Calculated properties

Formula; Symmetry; System; Functional; Result
(110) Mn2FeGa surface; Imm2, orthorhombic; -; r2SCAN; surface energy 1.93 J/m2
Nb3GaC; Cmcm; -; r2SCAN; "density 8.05 g/cm³; energy above competing phases -26 meV/atom; cohesive energy 6.53 eV/atom; states at Fermi level 0.46 per eV per atom"
CaCo3B2; P6/mmm, hexagonal; -; r2SCAN; bulk modulus 200 GPa
TiSi3; Cmcm, orthorhombic; -; r2SCAN; "density 3.56 g/cm³; energy above competing phases 67 meV/atom; cohesive energy 5.02 eV/atom; states at Fermi level 0.23 per eV per atom"
Ca2AuRuO6; Imma, orthorhombic; -; LAK; energy of formation -1.88 eV/atom
dimagnesium silicate (Mg2SiO4); Pnma, orthorhombic; (101) face; r2SCAN; ionization energy 5.58 eV
NaSiB3; R-3m, rhombohedral; -; r2SCAN; net moment 0.00 μB/atom
ZrNb2O7; Cm, monoclinic; -; r2SCAN+rVV10; volume 14.1 Å³/atom